DFT results

formula & space group & case & method & remark & result \\
\hline
2H-AlN & - & Y$_{\mathrm{Al}}$-V$_{\mathrm{N}}$ pair, global-minimum configuration found for each charge state & HSE06 & not checked against measurements & formation energy relative to the unstrained crystal at -1.5% hydrostatic volume strain, charge +1, Fermi energy at the valence band edge 179 meV; formation energy relative to the unstrained crystal at +1.5% hydrostatic volume strain, charge +1, Fermi energy at the valence band edge -182 meV; formation energy at -2% (001) biaxial strain relative to the unstrained crystal, charge state +1, Fermi level at the valence band maximum 262 meV; formation energy at +2% (001) biaxial strain relative to the unstrained crystal, charge state +1, Fermi level at the valence band maximum -313 meV; E$_{form}$(ε = -1%) − E$_{form}$(ε = 0), uniaxial σ ∥ [100], q = +1, E$_{F}$ = E$_{V}$, lowest-energy orientation 9 meV; E$_{form}$(ε = +1%) − E$_{form}$(ε = 0), uniaxial σ ∥ [100], q = +1, E$_{F}$ = E$_{V}$, lowest-energy orientation -67 meV \\
hexagonal GaN & - & Cd$_{\mathrm{Ga}}$-Li$_{\mathrm{i}}$ pair, global-minimum configuration found for each charge state & HSE06 & not checked against measurements & change in defect formation energy at -1.5% volumetric strain under hydrostatic deformation, charge state 0 236 meV; change in defect formation energy at +1.5% volumetric strain under hydrostatic deformation, charge state 0 -230 meV; change in defect formation energy at -2% biaxial strain in the (001) plane for charge state 0 453 meV; change in defect formation energy at +2% biaxial strain in the (001) plane for charge state 0 -450 meV; strain-induced shift in formation energy for the lowest-energy defect orientation, uniaxial stress along [100], -1% strain, q = 0 70 meV; strain-induced shift in formation energy for the lowest-energy defect orientation, uniaxial stress along [100], +1% strain, q = 0 -81 meV \\
HfO$_{2}$ & Pca2$_{1}$ & N$_{\mathrm{O}}$-N$_{\mathrm{O}}$ pair, global-minimum configuration found for each charge state & HSE06 & the supercell may bias an open shell's anisotropy; not checked against measurements & formation energy relative to the unstrained crystal at -1.5% hydrostatic volume strain, charge +1, Fermi energy at the valence band edge 113 meV; formation energy relative to the unstrained crystal at +1.5% hydrostatic volume strain, charge +1, Fermi energy at the valence band edge -117 meV; formation energy at -2% (001) biaxial strain relative to the unstrained crystal, charge state +1, Fermi level at the valence band maximum 134 meV; formation energy at +2% (001) biaxial strain relative to the unstrained crystal, charge state +1, Fermi level at the valence band maximum -136 meV; ΔE^f (q = +1, E$_{F}$ = E$_{v}$, σ ∥ [100], ε = -1%) -21 meV; ΔE^f (q = +1, E$_{F}$ = E$_{v}$, σ ∥ [100], ε = +1%) 17 meV \\
zinc-blende InP & F-43m & O on P's site next to Sn on In's site, in its lowest form at each charge & HSE06 & the pair may not be bound & formation energy relative to the unstrained crystal at -1.5% hydrostatic volume strain, charge +2, Fermi energy at the valence band edge -48 meV; formation energy relative to the unstrained crystal at +1.5% hydrostatic volume strain, charge +2, Fermi energy at the valence band edge 41 meV; formation energy shift for q = +2 at E$_{F}$ = E$_{V}$ under -2% in-plane biaxial strain on (001), energetically preferred orientation 58 meV; formation energy shift for q = +2 at E$_{F}$ = E$_{V}$ under +2% in-plane biaxial strain on (001), energetically preferred orientation 260 meV; E$_{form}$(ε = -1%) − E$_{form}$(ε = 0), uniaxial σ ∥ [110], q = +2, E$_{F}$ = E$_{V}$, lowest-energy orientation 58 meV; E$_{form}$(ε = +1%) − E$_{form}$(ε = 0), uniaxial σ ∥ [110], q = +2, E$_{F}$ = E$_{V}$, lowest-energy orientation 38 meV \\
HfZrO$_{4}$ & Pc & N$_{\mathrm{O}}$-W$_{\mathrm{Hf}}$ pair, chemically ordered alloy, most stable configuration at every charge state & HSE06 & the supercell may bias an open shell's anisotropy; not checked against measurements & formation energy relative to the unstrained crystal at -1.5% hydrostatic volume strain, charge -1, Fermi energy at the valence band edge 3 meV; formation energy relative to the unstrained crystal at +1.5% hydrostatic volume strain, charge -1, Fermi energy at the valence band edge 4 meV; formation energy at -2% (001) biaxial strain relative to the unstrained crystal, charge state -1, Fermi level at the valence band maximum -42 meV; formation energy at +2% (001) biaxial strain relative to the unstrained crystal, charge state -1, Fermi level at the valence band maximum 35 meV; ΔE^f (q = -1, E$_{F}$ = E$_{v}$, σ ∥ [100], ε = -1%) -37 meV; ΔE^f (q = -1, E$_{F}$ = E$_{v}$, σ ∥ [100], ε = +1%) 34 meV \\
4H-SiC & P6$_{3}$mc & C$_{\mathrm{Si}}$-C$_{\mathrm{i}}$ pair, global-minimum configuration found for each charge state & HSE06 & not checked against measurements & formation energy relative to the unstrained crystal at -1.5% hydrostatic volume strain, charge +1, Fermi energy at the valence band edge 10 meV; formation energy relative to the unstrained crystal at +1.5% hydrostatic volume strain, charge +1, Fermi energy at the valence band edge -10 meV; formation energy at -2% (001) biaxial strain relative to the unstrained crystal, charge state +1, Fermi level at the valence band maximum 61 meV; formation energy at +2% (001) biaxial strain relative to the unstrained crystal, charge state +1, Fermi level at the valence band maximum 70 meV; E$_{form}$(ε = -1%) − E$_{form}$(ε = 0), uniaxial σ ∥ [100], q = +1, E$_{F}$ = E$_{V}$, lowest-energy orientation -73 meV; E$_{form}$(ε = +1%) − E$_{form}$(ε = 0), uniaxial σ ∥ [100], q = +1, E$_{F}$ = E$_{V}$, lowest-energy orientation -38 meV \\